DFT results

Compound & Space group & Functional & Fractional change in magnetic moment per fractional change in volume & Modulus of hydrostatic compression [GPa] \\
\hline
tetragonal CrRh$_6$Pd & P4/mmm, no. 123 & r2SCAN & 3.13 & 238 \\
B19 VPt & - & r2SCAN & 2.22 & 221 \\
tetragonal WNi$_8$ & I4/mmm, no. 139 & r2SCAN & 3.66 & 240 \\
tetragonal Hf$_2$VPd & P4/mmm, no. 123 & r2SCAN & 1.68 & 137 \\
SrCrSn(PO4)3 & R-3 & r2SCAN+U & -0.02 & 51.7 \\
MnIr5Al4 & P4/mmm & r2SCAN & 0.34 & 241 \\
tetragonal V$_3$Ga$_4$ & P4/nmm, no. 129 & r2SCAN & 2.24 & 114 \\
tetragonal Sr$_2$NiRh$_4$As$_3$ & P$\bar{4}$m2, no. 115 & r2SCAN & 2.01 & 126 \\
Mn2Ga3 & P4/m & r2SCAN & 0.82 & 90.3 \\
CoNi3Cu & R3m & r2SCAN & 0.79 & 209 \\
L21 Rh$_2$MnAl & - & r2SCAN & 0.41 & 197 \\
tetragonal CeMo$_2$Si$_2$C & P4/mmm, no. 123 & r2SCAN & 2.27 & 174 \\